tetragonal TiTaSi (No. 139) by GGA-PBEsol -> near-Fermi-level density of states (DOS, window half-width ≈ 0.2 eV) 0.530 states/eV per atom
tetragonal Nb<sub>3</sub>Cr (No. 123) by GGA-PBEsol -> near-Fermi-level density of states (DOS, window half-width ≈ 0.2 eV) 1.127 states/eV per atom, mean Fermi velocity ⟨v<sub>F</sub>⟩ 4.733 10⁵ m/s, G<sub>Hill</sub> 38.00 GPa, Young's modulus E in the Hill approximation 107.1 GPa, structural energy difference relative to the C2/m form -14.81 meV/atom, Poisson's ratio (Voigt–Reuss–Hill average) 0.410